Simulation summary

| compound | symmetry | case | functional | remark | Eb to the dislocation (q = 0, Eb > 0 attractive) [eV] |
|---|---|---|---|---|---|
| silicon carbide | F-43m | N_i at the C-terminated core of the Lomer dislocation, Burgers vector 1/2⟨110⟩, line along ⟨110⟩, glide plane (001), core structure: 5/7 ring, one defect per 12.3 Å of line | HSE06 on r2SCAN geometries | the same calculation in r2SCAN missed its lab check in Si; may be much too strong, as the cell's other dislocations add to the shear; the core shifts or is rebuilt, so it depends on the defects' spacing; the crystal between the cell's cores is strongly sheared | 3.30 |
| silicon | Fd-3m | Ar interstitial at the 30° Shockley partial dislocation, Burgers vector 1/6⟨112⟩, line along ⟨110⟩, glide plane (111), core structure: glide set, with its core atoms paired along the line, one defect per 15.4 Å of line | dielectric-dependent r2SCAN hybrid on r2SCAN geometries | the same calculation in r2SCAN missed its lab check | 4.22 |